DFT results

At the r2SCAN level, a Si-for-Hf substitution (SiHf) in monoclinic HfO₂ (charge 0, C1 symmetry, atom: the defect's Si, with 4 O as neighbours) shows a largest principal self-force constant with all other atoms frozen of 39.4 eV/Å², a second-largest eigenvalue of the single-atom Hessian (all other atoms frozen) of 35.7 eV/Å² and an on-site IFC (softest axis, other atoms fixed) of 25.5 eV/Å².
At the r2SCAN level, P on Si's site next to interstitial O in α-quartz SiO2 (P3221) (charge +1, C1 symmetry, atom: the defect's P, with 4 O as neighbours) shows a largest principal self-force constant with all other atoms frozen of 73.1 eV/Å², a second-largest eigenvalue of the single-atom Hessian (all other atoms frozen) of 70.7 eV/Å² and an on-site IFC (softest axis, other atoms fixed) of 54.4 eV/Å².
According to r2SCAN, the Ge–N complex (GeSi–NSi) in diamond cubic Si (Fd-3m, cubic) (charge +1, C3v symmetry, atom: the defect's N, with 3 Si and 1 Ge as neighbours) (remark: may depend on the cell's size and k-points) has a largest principal self-force constant with all other atoms frozen of 11.5 eV/Å², a second-largest eigenvalue of the single-atom Hessian (all other atoms frozen) of 11.3 eV/Å² and an on-site IFC (softest axis, other atoms fixed) of 6.09 eV/Å².